DFT results

crystal; space group; method; remark; ΔH_mix relative to LuO₂ (C2/m) and LuS₂ (C2/m) [meV/atom]
Lu4S5O3; Cm; PBEsol; doubtful: the cell and its end members may not have kept one structure; 86.42